Calculated properties

transition-state theory on PBEsol with r2SCAN+rVV10's prefactor predicts that a single Nb atom adsorbed on Re(0001) (remark: the same calculation in r2SCAN+rVV10 missed its lab check on barriers) has a hopping rate per path in the easiest direction at 25 °C of 5.1e+08 s⁻¹, a hopping rate per path in the easiest direction at 100 °C of 2.8e+09 s⁻¹, a hopping rate per path in the easiest direction at 250 °C of 1.9e+10 s⁻¹ and a hopping rate per path in the easiest direction at 400 °C of 5.6e+10 s⁻¹.
r2SCAN+rVV10 predicts that the reaction Si-Si + HCl → Si-Cl + H-Si of one molecule with one Si-Si bond in a-Si:H supercell of composition H12Si108 (hydrogen atomic fraction 10%) (one typical site, d(Si–Si) = 2.41 Å, attacked Si bound to 4 Si, leaving Si to 4 Si, ∠(attacked–leaving–neighbor) = 90°, 107°, 118°) (remark: a learned potential made the glass; the highest of 2 saddles) has a theoretical supercell bandgap at the Γ point in the transition state of 0.96 eV.
r2SCAN+rVV10//rev-vdW-DF2 gives SiHI3 adsorbed on Si-terminated HfSi(210) (axes b < c < a) (remark: the same calculation in rev-vdW-DF2 missed its lab check on binding energies; an adsorbate has partly split; some starts fell apart, so it may be short-lived) a Gibbs free energy change on adsorption (harmonic) at 200 °C and 10 Pa of -1.18 eV, a Gibbs free energy change on adsorption (harmonic) at 300 °C and 10 Pa of -0.91 eV and a Gibbs free energy change on adsorption (harmonic) at 400 °C and 10 Pa of -0.65 eV.
TASK on r2SCAN geometries predicts that bulk SiGe (F-43m) in which Zn substitutes for 6.25% of the Si (N_Zn = 1.5×10²¹ cm⁻³) (non-SOC calculation, ordered alloy host at its undoped r2SCAN lattice constants, periodic neutral impurity array) (remark: the same calculation in HSE06 missed its lab check) has a theoretical energy gap change of the dopant-free host with an equal number of holes in a homogeneous neutralizing background of 0.070 eV, an optical mass m_opt with the acceptors replaced by host atoms and jellium at the same hole count of 0.367 m_0 and an unscreened intraband plasma energy ħω_p of the undoped host cell charged with an equal number of holes in jellium of 3.32 eV.
rev-vdW-DF2 predicts that subsurface interstitial O beneath the Mo/Si-terminated tetragonal MoSi2(110) surface (O coverage 5.6 atoms/nm² (3 per cell), most weakly bound atom at its most stable subsurface site within 2.15 Å of the surface, the rest staying adsorbed) (remark: this method missed its lab check on pure metals; metastable, as a structure with another adatom moved lies lower) has a relative energy (on-surface oxygen taken as zero) of 1.59 eV.
PBEsol on HSE06 geometries gives a substitutional aluminum impurity at the silicon site paired with a lithium interstitial defect (Al(Si)–Li(i)) in alpha-quartz silica (charge +1, spin 1/2, about C1 symmetry, nucleus: Si with 4 O at 1.60 to 1.64 Å, 3.85 Å from the atom with the most spin) (remark: HSE06, which gave the structure, may spread the hole too far; the isotropic part lacks core polarization) an isotropic part of the ²⁹Si hyperfine tensor of 5.59 MHz and an A_dip(²⁹Si) (A∥ = A_iso + 2A_dip) of -0.40 MHz.
B2GP-PLYP-D3(BJ)//ωB97X-D3(BJ) predicts that the gas-phase dissociation Pt(MeCp)Me2(NH2) → PtMe2(NH2) + MeCp (remark: not checked against measurements) has a D_0 of 2.81 eV.
r2SCAN ΔSCF on r2SCAN+rVV10 geometries gives a surface O atom (bonded to 2 Hf, and to Si of the adsorbate; accepting an H bond from O; 0.2 Å below the adsorbate-free surface's top heavy atom) beside intact adsorbed SiF4 on monoclinic HfO2(001) hydroxylated to 7.6 bridged OH groups/nm² (surface concentration Γ = 0.95 nm⁻²) (remark: its lab check passed, but had no case like this) an O 1s BE (vs. E_vac of the adsorbate-free surface, one-point calibration to experiment) of 536.44 eV, an O 1s BE shift from the substrate signal of 1.14 eV, an O 1s initial-state shift vs. the substrate line of 0.38 eV and a final-state contribution to the O 1s core-level shift relative to the substrate peak of 0.76 eV.
r2SCAN ΔSCF on r2SCAN+rVV10 geometries gives a C atom (in C2H4; bonded to 2 H and C, and to C of the surface) of reacted C2H4 (turned into C3H7 (with CH3 from the slab, on Si)) on fully CH3-functionalized Si(111), one CH3 per top-layer atom (surface concentration Γ = 0.87 nm⁻²) (remark: other products may be lower) a C 1s BE (vs. E_vac of the adsorbate-free surface, one-point calibration to experiment) of 288.93 eV.
PBEsol ΔSCF on HSE06 geometries predicts that a Si atom (bonded to 1 H at 1.46 Å and 3 C at 1.87 to 1.92 Å; bonded to the added H; 0.8 Å into the 4H-SiC from the interface at the Si face (0001) of 4H-SiC) at an O vacancy with added 2 H (charge 0; 1.0 Å into the amorphous SiO2 from the interface at the Si face (0001) of 4H-SiC) in a stack of SiO2 on the polar faces of 4H-SiC (remark: atoms' shifts narrowly missed their lab check; one small model of the interface; the frozen core made Si's shifts 12% too large in test molecules) has a XPS binding-energy shift of Si 2p from the same atom's defect-free value of -0.78 eV, a Si 2p core-level shift in the initial-state approximation, with respect to the same atom in the absence of the defect of -0.61 eV and a Si 2p chemical shift due to final-state effects, relative to the same atom in the defect-free system of -0.17 eV.
RPBE//rev-vdW-DF2 predicts that HI(ads) on I-precovered Mo(110) with an I areal density of 5.3 × 10^14 cm⁻² (in-plane cell area 1.12 nm²) (remark: the same calculation in rev-vdW-DF2 missed its lab check on clean surfaces; an adsorbed state may be short-lived) has a change in E_ads with respect to the pristine surface (positive = less strongly bound) of 0.57 eV.
PBEsol gives perovskite-structured KTaO3 (biaxially strained (111) film, ε = -2%, space group R-3m) (remark: not checked against measurements) a strain energy with respect to the stress-free structure of 58.4 meV per formula unit and an average biaxial stress (+ tensile, − compressive) of -7.5 GPa.